Calculated properties

- gas-phase dissociative ionization e⁻ + Te(OMe)2 → Te(OMe) + OCH3⁺ (rearranged) + 2 e⁻: r2SCAN-D4//ωB97X-D3(BJ) (remark: not checked against measurements) reaction threshold energy from thermochemistry at 0 K 9.60 eV